Calculated properties

| Crystal | Symmetry | Case | Method | Remark | Result |
|---|---|---|---|---|---|
| orthorhombic SrBi<sub>2</sub>Ta<sub>2</sub>O<sub>9</sub> | Cmc2<sub>1</sub> | Cr<sub>Ta</sub> center | DFT-HSE06 | less sure for a partly filled d or f shell; the host's gap is unsure; this method missed its lab check | ε(+1/0) − E<sub>v</sub> 0.65 eV; E<sub>c</sub> − ε(+1/0) 3.11 eV |
| diamond cubic Si | Fd-3m | Au on Si's site next to N on Si's site, net spin 2 μB at charge 0 and 1 μB at charge -1 | HISS | the spin is unsure; this method missed its lab check | ε(0/-1) − E<sub>v</sub> 0.92 eV; E<sub>c</sub> − ε(0/-1) 0.50 eV |
| bixbyite Dy<sub>2</sub>O<sub>3</sub> | - | Be<sub>Dy</sub> center, site 8a, first coordination shell 6 × O, average site–O distance 2.28 Å | G0W0 from r²SCAN + r²SCAN relaxation energies | the host's gap may be too narrow; the carriers probably lie mostly on the host's atoms; not converged with the cell's size; not checked against measurements; 4f levels left out | ε(+3/+2) − E<sub>v</sub> 1.11 eV |
| α-Al<sub>2</sub>O<sub>3</sub> | - | Mg<sub>Al</sub>-H<sub>i</sub> associate, net magnetization 0 μB (q = 0), 1 μB (q = -1), metastable geometry for q = 0 | DFT-HSE06 | one charge is never the lowest (negative U) | ε(0/-1) − E<sub>v</sub> 6.38 eV; E<sub>c</sub> − ε(0/-1) 1.74 eV |
| GaSb (gallium antimonide) | - | Mn<sub>i</sub> center | DD-RSH-CAM | an unsure finite-size correction; a lower state may be missing; spin-orbit coupling matters here, and is left out; a less sure level; less sure for a partly filled d or f shell; a charge may not be stable; this method missed its lab check | ε(+2/+1) − E<sub>v</sub> 0.89 eV; E<sub>c</sub> − ε(+2/+1) 0.12 eV |
| ordered Mg<sub>0.125</sub>Zn<sub>0.875</sub>Se | F-43m | Ru<sub>Zn</sub> center, ordered-alloy cell, site 4b, Se coordination number 4, mean interatomic distance to these Se atoms 2.47 Å | DD-RSH-CAM | less sure for a partly filled d or f shell | ε(0/-1) − E<sub>v</sub> 2.35 eV; E<sub>c</sub> − ε(0/-1) 0.85 eV |
| ZrSiO4 | I41/amd | N on O's site | DD-RSH-CAM | an unsure finite-size correction; the carriers may be the host's own; a charge may not be stable; this method missed its lab check | ε(+5/+4) − E<sub>v</sub> 1.39 eV; E<sub>c</sub> − ε(+5/+4) 6.61 eV |
| m-ZrO<sub>2</sub> | - | Ge<sub>Zr</sub>-Sr<sub>Zr</sub> associate, most stable geometry for each charge state | DD-r²SCAN | the pair may not be bound; its two charges lie on unlike sites or axes; not checked against measurements | ε(-2/-4) − E<sub>v</sub> 4.84 eV; pressure coefficient of the (-2/-4) charge transition level with respect to the valence band edge 50 meV/GPa; pressure coefficient of E<sub>C</sub> − ε(-2/-4) -48 meV/GPa |